compound  case  method  remark  ν at 50% cumulative κ_L [THz]  MFP at the 50% point of the phonon thermal conductivity accumulation function [nm]
4H-silicon carbide  substitutional Rh impurity at the C site (RhC), 4H structure, k site of the C sublattice, defect charge +1, 1e20 defects per cm³, BTE-RTA at 300 K, phonon-carrier scattering excluded  PBEsol (partly with r²SCAN force constants) + T-matrix and Boltzmann transport  the same calculation in r2SCAN missed its lab check on dopants that give free carriers; the defect's scattering is probably a little low; from a small supercell, whose images affect the defect strongly  3.0  200
diamond (carbon)  substitutional H dopant (HC), neutral, off-center H, 1 unpaired electron, defect concentration 1×10²⁰ cm⁻³, 300 K, RTA  PBEsol (partly with r²SCAN force constants) + T-matrix and Boltzmann transport  the same calculation in r2SCAN missed its lab check; leaves out scattering by the defect's spin or reorientation; from a small supercell, whose images affect the defect strongly  5.4  930